Crystal  Symmetry  Functional  Result
Ga1 Ge2 Sb1 Te5  P3m1  DFT-PBEsol  D(E) averaged from about 0.4 eV below to about 0.4 eV above E$_{F}$ 0.338 states/eV per atom
Co1 Ni1 Pd2  P$\bar{6}$m2  DFT-PBEsol  D(E) averaged from about 0.4 eV below to about 0.4 eV above E$_{F}$ 1.361 states/eV per atom; degree of spin polarisation around E$_{F}$ -70.51 %; maximum local spin moment 1.998 Bohr magnetons